Formula; Symmetry; Method; B0 [GPa]
Cs₂K₂BeBi₂; R3m; PET-OMat-S (machine-learned potential); 9
LaNi₂Ga; R3̄m; MACE-MPA-0 (machine-learned potential); 84
CdCN₂ (cadmium carbodiimide); I4̄2d; DFT (PBEsol); 51
HfNF; R3̄m; DFT (PBEsol); 191
LuNbO₄ (lutetium orthoniobate); Cmc2₁; DFT (PBEsol); 102
La₂AgP₂O; C2/m; MACE-MPA-0 (machine-learned potential); 76
LiZrIrPb; F4̄3m; DFT (PBEsol); 140
InPSnS; R3m; PET-OMat-S (machine-learned potential); 32
MnFe₂Co₃; P4/mmm; HISS; 138
Mg5InAl; P4/mmm; SevenNet-0 (machine-learned potential); 36
TeAsBr; P63mc; DFT-LDA; 33
Ti2CoAl3; R-3m; HSE06 hybrid DFT; 146
Ca₂AgZn; P4/mmm; PET-OMat-S (machine-learned potential); 33
Cd₂Zn₄Se₃Te₃; P3m1; DFT (PBEsol); 52
CuGa3P2S2; P-4m2; SG4; 87
La₆Sn₂ON; Fm3̄m; SevenNet-l3i5 (machine-learned potential); 64